First-principles data

PET-OMAD-S (machine-learned potential) predicts that Be3ZnS2Se2 (R3m) has a softest optical mode frequency at q = 0 (negative if unstable) of 61.05 cm⁻¹.
PET-OMat-S (machine-learned potential) gives KTlS2 (P-6m2) a softest optical mode frequency at q = 0 (negative if unstable) of 55.21 cm⁻¹.
DFT-r2SCAN predicts that KAgF6 (R-3m) (at p = 4.5 GPa) has a softest optical mode frequency at q = 0 (negative if unstable) of -79.41 cm⁻¹, a relative permittivity εr (electronic contribution, averaged over directions) of 3.206 and a static refractive index n(0) averaged over directions of 1.790.
DFT-HSE06 predicts that Y6BiO12 (R-3) has a softest optical mode frequency at q = 0 (negative if unstable) of 71.30 cm⁻¹.